Calculated properties

[BLYP] ReO3-type AlF3, neutral F_i, 32-atom supercell: cell spin magnetic moment = 1 μB, largest local magnetic moment (spin contribution) = 0.791 μB
[DFT-PBEsol] ordered GaAs0.6Sb0.4 (space group Cm, No. 8), neutral V_As (site 3 of 3), 30-atom supercell (remark: doubtful): cell spin magnetic moment = 0.398 μB, largest local magnetic moment (spin contribution) = 0.025 μB
[DFT-PBEsol] GeSi5N8 (space group F-43m), neutral N vacancy (next to 4 Si), 28-atom cell (remark: doubtful): cell spin magnetic moment = 0.332 μB, largest local magnetic moment (spin contribution) = 0.063 μB
[DFT (LDA)] ordered MgI0.75Br1.25, S_I (site 2 of 3) in a sheet, 11.1% S-doped: cell spin magnetic moment = 1 μB, largest local magnetic moment (spin contribution) = 0.372 μB
[DFT-PBE] Zr2N2S (space group P63/mmc), neutral Zr vacancy, 40-atom cell (remark: doubtful: the moment doesn't fit the electron count, so bands are partly filled on this k-mesh): cell spin magnetic moment = 2.185 μB, largest local magnetic moment (spin contribution) = 0.432 μB
[DFT-r2SCAN] rutile GeO2, neutral F_i, 24-atom supercell: cell spin magnetic moment = 1 μB, largest local magnetic moment (spin contribution) = 0.624 μB
[DFT-HSE06] Tl2CrMnCl6 (space group P4/mmm), O substituting for Cl (next to 2 Cr), 16.7% O: cell spin magnetic moment = 8 μB, largest local magnetic moment (spin contribution) = 4.511 μB
[DFT (LDA)] AlTaO4 (space group P2/c, No. 13), Mo_Ta, site fraction 1/4: cell spin magnetic moment = 1 μB, largest local magnetic moment (spin contribution) = 0.698 μB
[DFT-r2SCAN] BaSr2Ti3O9 (space group P-3m1), V substituting for Ti (site 1 of 2), 1 in 9: cell spin magnetic moment = 1 μB, largest local magnetic moment (spin contribution) = 0.665 μB
[r2SCAN+rVV10] BiSb3Te6 (space group Cm, No. 8), Si_Sb (site 3 of 3), site fraction 1/9 (remark: doubtful): cell spin magnetic moment = 0.254 μB, largest local magnetic moment (spin contribution) = 0.023 μB
[DFT-PBEsol] ordered Ba0.25Sr0.75F2 (space group Pm-3m, No. 221), La_Sr, site fraction 1/6: cell spin magnetic moment = 0.924 μB, largest local magnetic moment (spin contribution) = 0.198 μB
[SCAN] ordered MgSn0.5Si0.5N2 (space group I-4, No. 82), neutral V_Mg (site 1 of 2), 32-atom supercell: cell spin magnetic moment = 2 μB, largest local magnetic moment (spin contribution) = 0.368 μB
[revTPSS] ordered AlP0.5As0.5 (space group Cm, No. 8), neutral V_As (site 3 of 3), 48-atom supercell (remark: doubtful): cell spin magnetic moment = 0.199 μB, largest local magnetic moment (spin contribution) = 0.009 μB
[DFT-PBE] BiSi2NbO8 (space group I-4m2, No. 119), F_O (2-fold site), site fraction 1/24: cell spin magnetic moment = 1 μB, largest local magnetic moment (spin contribution) = 0.345 μB
[DFT-r2SCAN] SnC (space group P63mc, No. 186), B_C (site 2 of 3), site fraction 1/24 (remark: doubtful): cell spin magnetic moment = 0.338 μB, largest local magnetic moment (spin contribution) = 0.063 μB
[DFT-PBEsol] Mg2SnSe3 (space group Immm, No. 71), Bi_Sn, site fraction 1/5 (remark: doubtful): cell spin magnetic moment = 0.293 μB, largest local magnetic moment (spin contribution) = 0.048 μB
[DFT-PBE] NaBiTi2O6 (space group R3, No. 146), Nb_Ti (6-fold site), 25% Nb-doped (remark: doubtful): cell spin magnetic moment = 0.250 μB, largest local magnetic moment (spin contribution) = 0.096 μB
[DFT-r2SCAN] InAlN2 (space group I-42d), Pb substituting for In, 1 in 8 (remark: doubtful): cell spin magnetic moment = 0.375 μB, largest local magnetic moment (spin contribution) = 0.062 μB
[DFT-r2SCAN] ordered Na0.5Li1.5S (space group Fd-3m, No. 227), neutral F_i, 24-atom supercell: cell spin magnetic moment = 1 μB, largest local magnetic moment (spin contribution) = 0.118 μB
[DFT-r2SCAN] SnSi2N4 (space group P21/m), B substituting for Si (site 2 of 2), 1 in 8: cell spin magnetic moment = 1 μB, largest local magnetic moment (spin contribution) = 0.264 μB
[DFT-PBEsol] GeAsSe, Ga substituting for Ge (site 2 of 2) in a sheet, 1 in 8 (remark: doubtful): cell spin magnetic moment = 0.997 μB
[DFT (LDA)] tetragonal SiS2 (space group I-42d, No. 122), As_S, 25% As-doped: cell spin magnetic moment = 0.947 μB, largest local magnetic moment (spin contribution) = 0.375 μB
[DFT-PBEsol] ordered Na0.5Li0.5NbO3 (space group R3, No. 146), N_O (site 1 of 2), site fraction 1/24: cell spin magnetic moment = 1 μB, largest local magnetic moment (spin contribution) = 0.557 μB
[DFT-PBE] alpha-Si3N4, O_N (site 2 of 4), site fraction 1/16 (remark: doubtful): cell spin magnetic moment = 0.405 μB, largest local magnetic moment (spin contribution) = 0.035 μB
[LAK] H2InCrO4 (space group Pm, No. 6), neutral H_i, 32-atom supercell: cell spin magnetic moment = 13 μB, largest local magnetic moment (spin contribution) = 3.250 μB
[PW91] wurtzite AlP (space group P63mc, No. 186), Si_P, site fraction 1/18 (remark: doubtful: the moment doesn't fit the electron count, so bands are partly filled on this k-mesh): cell spin magnetic moment = 0.500 μB, largest local magnetic moment (spin contribution) = 0.072 μB
[DFT-PBEsol] ordered ZnS0.5Se0.5 (space group P-4m2, No. 115), neutral V_Zn, 32-atom supercell (remark: doubtful: the moment doesn't fit the electron count, so bands are partly filled on this k-mesh): cell spin magnetic moment = 0.877 μB, largest local magnetic moment (spin contribution) = 0.132 μB
[PBE+D3] ordered Mg2Ge0.5Si0.5O4 (space group P3m1, No. 156), Ag_Mg (site 2 of 2), 12.5% Ag-doped: cell spin magnetic moment = 1 μB, largest local magnetic moment (spin contribution) = 0.445 μB
[r2SCAN+rVV10] rock-salt LiH, Pb_Li, site fraction 1/27 (remark: doubtful): cell spin magnetic moment = 0.092 μB, largest local magnetic moment (spin contribution) = 0.004 μB
[DFT (LDA)] Sn3SeTe2 (space group P-3m1, No. 164), Cl_Se, site fraction 1/4 (remark: doubtful): cell spin magnetic moment = 0.000 μB, largest local magnetic moment (spin contribution) = 0.000 μB
[DFT-PBE] ordered AlP0.75As0.25 (space group R3m, No. 160), C_As, site fraction 1/4 (remark: doubtful: the moment doesn't fit the electron count, so bands are partly filled on this k-mesh): cell spin magnetic moment = 0.547 μB, largest local magnetic moment (spin contribution) = 0.061 μB
[DFT-PBE] ordered Si0.5Ge0.5 (space group P-3m1, No. 164), As_Ge (next to 4 Si), site fraction 1/16 (remark: doubtful): cell spin magnetic moment = 0.000 μB, largest local magnetic moment (spin contribution) = 0.000 μB